Calculated properties

With hybrid DFT (HSE06), we obtain for the (100) surface of SnGe3 (P2/m) (13.6 Å film, hydrogen-capped) (remark: doubtful: a label or description may not fit the structure that was computed) a computed smallest direct gap of 0.467 eV. With r²SCAN+D4, we obtain for InLaO (P4/nmm) a formation energy of -2.31 eV/atom. With vdW-DF2, we obtain for Bi_Sn in SnIrRuTi (I-4m2) (1 of 8 replaced) (remark: doubtful: it includes the strain energy of another functional's geometry) a substitutional energy of 1.61 eV. With GW (G₀W₀@r²SCAN), we obtain for Re_Ge in lithium niobate-type ZnGeO3 (1 of 8 replaced) (remark: doubtful) a computed widest gap in the density of states around EF of 2.105 eV. In the lab, bulk KNa2Sb (Fm-3m) shows a band gap of 1.0 eV. Calculations on the (110) surface of KNa2Sb (Fm-3m) (13.6 Å film) with HISS yield a computed smallest direct gap of 1.142 eV. Calculations on Mg2Pt3Si (R-3m) with LAK yield a DOS near EF (about ±0.4 eV) of 0.246 states/eV per atom. Calculations on Al4ZnIr5 (P4/mmm) with rev-vdW-DF2 yield a DOS near EF (about ±0.2 eV) of 0.133 states/eV per atom. With SevenNet-0 (machine-learned potential), we obtain for Sn2CdZnO6 (R3) a volume of 12.4 Å3/atom. Calculations on TiHf4S10 (P-3m1) with rVV10 yield a computed widest gap in the density of states around EF of 0.428 eV and a computed highest occupied to lowest unoccupied eigenvalue gap of 0.428 eV. With hybrid DFT (HSE06), we obtain for Al5Co4Si(010) surface (C2/m) (5.9 Å slab) a computed bandgap of 0.00 eV. Calculations on the (10-10) surface of Zn2Al7 (P-31m) (12.7 Å film) with hybrid DFT (HSE06) yield a computed bandgap of 0.00 eV. Calculations on MgCaS2(001) surface (Cmcm) (13.7 Å slab) with PBEsol+D3(BJ) yield a computed bandgap of 3.04 eV. Calculations on Hg2CdS3(100) surface (Imm2) (12.4 Å slab) with hybrid DFT (HSE06) yield a computed bandgap of 1.56 eV. With hybrid DFT (HSE06), we obtain for N substituting for O (site 4 of 5) in Ta2TiO6 (C2/m) (4.17% N) a total magnetic moment per cell of 6.994 μ_B and a highest spin magnetic moment among all atomic sites of 1.048 μ_B. Calculations on Pd2Nb(100) surface (I4/mmm) (5.0 Å slab) with DFT (r2SCAN) yield a work function φ of 4.28 eV. With DFT-LDA, we obtain for AgNa2AsS4(100) surface (I-4) (3.5 Å slab) (remark: doubtful: it includes the strain energy of another functional's geometry) a surface energy σ of 0.37 J/m^2.